DFT results

compound, symmetry, functional, ε∞ (r2SCAN)
LiLuO₂, R-3m, r²SCAN, 3.69
K₃SrV₃O₃H₉F₂₃, P3, r²SCAN, 1.87